tetragonal HfV3P2 (I4mm, #107) ((110) plane strained biaxially by +1.5%) was studied in r2SCAN+SOC, where its D(E) averaged from about 0.2 eV below to about 0.2 eV above EF equals 0.742 states/eV per atom, its strain energy equals 8.843 meV atom⁻¹ and its direction-averaged in-plane stress σip (positive for tension) equals 6.491 GPa.